Computed values

CuAl₂ (copper dialuminide) in I4/mcm, C16 structure, in shear on (110) along [001], other stresses relaxed
functional: DFT-r2SCAN
shear force per unit deformed area at 1.4% shear strain: 0.54 GPa
shear force per unit deformed area at 3.5% shear strain: 1.19 GPa
shear force per unit deformed area at 7% shear strain: 1.86 GPa
shear force per unit deformed area at 10.5% shear strain: 2.74 GPa
shear force per unit deformed area at 14% shear strain: 4.61 GPa
shear force per unit deformed area at 17.5% shear strain: 6.06 GPa

InP in P63mc, wurtzite structure, in shear on (10-10) along [-12-10], other stresses relaxed
functional: DFT-PBEsol
shear force per unit deformed area at 1.4% shear strain: 0.45 GPa
shear force per unit deformed area at 3.5% shear strain: 1.11 GPa
shear force per unit deformed area at 7% shear strain: 2.15 GPa
shear force per unit deformed area at 10.5% shear strain: 3.10 GPa
shear force per unit deformed area at 14% shear strain: 3.90 GPa
shear force per unit deformed area at 17.5% shear strain: 4.51 GPa

ZnO (zinc oxide) in P6₃mc, wurtzite structure, under a constant hydrostatic tension of 2 GPa, in shear on (0001) along [1-100], other stresses relaxed, stress and strain counted from the hydrostatic state
functional: RPBE
shear force per unit deformed area at 36.8% shear strain: 8.30 GPa

ZrC (zirconium carbide) in Fm-3m, in shear on (110) along [1-10], other stresses relaxed
functional: DFT-r2SCAN
remark: past the first instability in r2SCAN
shear force per unit deformed area at 35% shear strain: 28.0 GPa

Ge (germanium) in Fd-3m, ordered alloy with O substituting for 1 of 16 Ge atoms, neutral Ge15O cell of symmetry Imm2, in shear on (111) along [11-2], other stresses relaxed
functional: DFT-r2SCAN
remark: the cell distorts with no load, and only one orientation of that was followed
shear force per unit deformed area at 21% shear strain: 4.46 GPa
shear force per unit deformed area at 24.5% shear strain: 4.56 GPa
shear force per unit deformed area at 28% shear strain: 4.56 GPa
shear force per unit deformed area at 31.5% shear strain: 4.36 GPa

Ti₅Si₃ (pentatitanium trisilicide) in P6₃/mcm, Mn5Si3-type structure, in shear on (01-10) along [2-1-10], other stresses relaxed
functional: RPBE
shear force per unit deformed area at 1.4% shear strain: 1.15 GPa
shear force per unit deformed area at 3.5% shear strain: 2.89 GPa
shear force per unit deformed area at 7% shear strain: 5.83 GPa
shear force per unit deformed area at 10.5% shear strain: 8.79 GPa
shear force per unit deformed area at 14% shear strain: 11.7 GPa
shear force per unit deformed area at 17.5% shear strain: 14.3 GPa

TaN (tantalum nitride) in P-6m2, WC-type structure, in shear on (11-20) along [0001], other stresses relaxed
functional: DFT-PBEsol
shear force per unit deformed area at 1.4% shear strain: 3.56 GPa
shear force per unit deformed area at 3.5% shear strain: 8.82 GPa
shear force per unit deformed area at 7% shear strain: 17.1 GPa
shear force per unit deformed area at 10.5% shear strain: 24.4 GPa
shear force per unit deformed area at 14% shear strain: 30.1 GPa

W (tungsten) in Pm-3n, A15 structure, in shear on (001) along [010], other stresses relaxed
functional: RPBE
shear force per unit deformed area at 42% shear strain: 20.3 GPa

Rh (rhodium) in Fm-3m, in shear on (001) along [110], other stresses relaxed
functional: RPBE
shear force per unit deformed area at 1.4% shear strain: 2.45 GPa
shear force per unit deformed area at 3.5% shear strain: 6.05 GPa
shear force per unit deformed area at 7% shear strain: 11.6 GPa
shear force per unit deformed area at 10.5% shear strain: 16.1 GPa

RuSi in Pm-3m, under a constant hydrostatic pressure of 8 GPa, in shear on (110) along [001], other stresses relaxed, stress and strain counted from the hydrostatic state
functional: DFT-r2SCAN
remark: past the first instability in r2SCAN
shear force per unit deformed area at 35% shear strain: 19.7 GPa

WC (tungsten carbide) in P-6m2, WC-type structure, in shear on (10-10) along [0001], other stresses relaxed
functional: RPBE
shear force per unit deformed area at 1.4% shear strain: 4.08 GPa
shear force per unit deformed area at 3.5% shear strain: 10.1 GPa
shear force per unit deformed area at 7% shear strain: 19.5 GPa
shear force per unit deformed area at 10.5% shear strain: 27.1 GPa
shear force per unit deformed area at 12.2% shear strain: 29.7 GPa
shear force per unit deformed area at 14% shear strain: 31.0 GPa

AlN (aluminum nitride) in P6₃mc, ordered alloy with Y substituting for 1 of 4 Al atoms, wurtzite structure, neutral Al3YN4 cell of symmetry P3m1, Y fills whole (0001) planes, in shear on (10-10) along [-12-10], other stresses relaxed
functional: RPBE
remark: the cell distorts with no load, and only one orientation of that was followed; a plane has slipped, so the cell is no longer wurtzite
shear force per unit deformed area at 1.4% shear strain: 1.39 GPa
shear force per unit deformed area at 3.5% shear strain: 3.44 GPa
shear force per unit deformed area at 7% shear strain: 6.62 GPa
shear force per unit deformed area at 10.5% shear strain: 9.32 GPa
shear force per unit deformed area at 14% shear strain: 11.4 GPa
shear force per unit deformed area at 17.5% shear strain: 12.7 GPa

BAs (boron arsenide) in F-43m, under a constant hydrostatic tension of 2 GPa, in shear on (111) along [11-2], other stresses relaxed, stress and strain counted from the hydrostatic state
functional: RPBE
shear force per unit deformed area at 42% shear strain: 18.0 GPa
shear force per unit deformed area at 45.5% shear strain: 17.9 GPa

TaC in Fm-3m, in shear on (111) along [11-2], other stresses relaxed
functional: DFT-PBEsol
shear force per unit deformed area at 1.4% shear strain: 3.78 GPa
shear force per unit deformed area at 3.5% shear strain: 9.37 GPa
shear force per unit deformed area at 7% shear strain: 17.8 GPa
shear force per unit deformed area at 10.5% shear strain: 26.2 GPa

ZnS (zinc sulfide) in P6₃mc, wurtzite structure, in shear on (0001) along [1-100], other stresses relaxed
functional: DFT-r2SCAN
shear force per unit deformed area at 35% shear strain: 5.00 GPa

AlSb in F-43m, in shear on (111) along [11-2], other stresses relaxed
functional: DFT-r2SCAN
shear force per unit deformed area at 1.4% shear strain: 0.37 GPa
shear force per unit deformed area at 3.5% shear strain: 0.89 GPa
shear force per unit deformed area at 7% shear strain: 1.67 GPa
shear force per unit deformed area at 10.5% shear strain: 2.36 GPa
shear force per unit deformed area at 14% shear strain: 2.93 GPa
shear force per unit deformed area at 17.5% shear strain: 3.42 GPa

BeTe (beryllium telluride) in F-43m, in shear on (111) along [-1-12], other stresses relaxed
functional: DFT-r2SCAN
shear force per unit deformed area at 21% shear strain: 8.70 GPa
shear force per unit deformed area at 24.5% shear strain: 9.91 GPa
shear force per unit deformed area at 28% shear strain: 10.7 GPa
shear force per unit deformed area at 29.8% shear strain: 10.8 GPa
shear force per unit deformed area at 30.6% shear strain: 10.7 GPa
shear force per unit deformed area at 31.5% shear strain: 10.2 GPa

Cu (copper) in Fm-3m, in shear on (111) along [1-10], other stresses relaxed
functional: RPBE
shear force per unit deformed area at 1.4% shear strain: 0.43 GPa
shear force per unit deformed area at 3.5% shear strain: 1.04 GPa
shear force per unit deformed area at 7% shear strain: 1.86 GPa
shear force per unit deformed area at 10.5% shear strain: 2.30 GPa
shear force per unit deformed area at 12.2% shear strain: 2.37 GPa
shear force per unit deformed area at 14% shear strain: 2.34 GPa